1. Al6Co3RhRu2 (space group P1, No. 1), Ga_Co (site 1 of 3), substitution level 1/9: r2SCAN+rVV10 (remark: doubtful) spin polarisation near the Fermi level 5.57 %, net spin moment of the cell 1.494 μB, largest spin moment on one atom 0.901 μB
2. ordered In0.75Ga0.25P0.25Sb0.75 (space group R3m, No. 160), Te_P, substitution level 1/4: r2SCAN+SOC (remark: doubtful: it includes the strain energy of another functional's geometry) substitution energy 0.1 eV
3. TaTi3C2 (space group P6_3/mmc, No. 194): r2SCAN lattice constant a 3.025 Å, lattice constant c 19.64 Å
4. IrWNbO9 (space group P3, No. 143), neutral H_i, vs. pure elements, 36 atoms/cell: GAM (remark: doubtful: it includes the strain energy of another functional's geometry) formation energy -1.8 eV
5. anti-ThCr2Si2-type BiLa2O2, Cd_Bi, substitution level 1/5: r2SCAN+rVV10+SOC density of states within about 0.4 eV of the Fermi level 0.207 states/eV per atom
6. double perovskite TaAlCa2O6: PBEsol volume 11 Å³/atom
7. CuH6N2Br (space group C2/c, No. 15), Pb_Cu, substitution level 1/4: r2SCAN+D3(BJ) net spin moment of the cell 1 μB, largest spin moment on one atom 0.185 μB
8. ordered Ba0.5Sr0.25Ca0.25S (space group Cmmm, No. 65): WC (remark: doubtful) electron effective mass 0.43 m_e